First-principles data

crystal; space group; case; theory; result
RbMnP; P4/nmm; (100) surface, 13.4 Å film; HSE12s; "near-Fermi-level density of states (DOS, window half-width ≈ 0.2 eV) 0.341 states/eV per atom; spin polarization ratio near the Fermi energy -6.51 %; maximum local spin moment 4.170 μ_B"
Pt2AuZn3; P4/mmm; -; BEEF-vdW; computed energy band gap 0.00 eV